PtNiLa2O6 (C2/m) was studied in r²SCAN+U and HSE06, where its wavenumber of the highest-lying longitudinal polar phonon equals 688 cm-1.